First-principles data

transition-state theory on optB88-vdW//r²SCAN+rVV10 (no better than guessing on published processes) gives the initial uptake of bis(cyclopentadienyl)ruthenium with no inhibitor on bare Ru(0001) versus amorphous SiO2 with 4.1 Si-CH3 per nm² (precursor at 10 Pa) (remark: r2SCAN+rVV10 missed its lab check on sticking probabilities; first steps on ideal surfaces, not a film's selectivity; one patch of a glass that a learned potential made; the limits are for a further step that takes 1 s or no time; the slab may have a lower form; this approach missed its lab check on selectivity; uptake on Ru(0001) may be too high; uptake on methylated SiO2 may be too low) a lower limit of log10 of the uptake rate on Ru(0001) over that on methylated SiO2 (150 °C) of 48.0, a lower limit of log10 of the uptake rate on Ru(0001) over that on methylated SiO2 (250 °C) of 39.6, a lower limit of log10 of the uptake rate on Ru(0001) over that on methylated SiO2 (350 °C) of 33.8, a upper limit of log10 of the uptake rate on Ru(0001) over that on methylated SiO2 (150 °C) of 57.5, a upper limit of log10 of the uptake rate on Ru(0001) over that on methylated SiO2 (250 °C) of 49.7 and a upper limit of log10 of the uptake rate on Ru(0001) over that on methylated SiO2 (350 °C) of 44.4.